compound & theory & remark & ΔE‡ from the separately adsorbed reactants [eV] \\
\hline
the reaction cyclo[CCHCH(O)CHCHCH]* + O* → cyclo[CCCH(O)CHCHCH]* + OH* on Mo(321) & optB88-vdW//rev-vdW-DF2 & the same calculation in rev-vdW-DF2 missed its lab check & 1.20 \\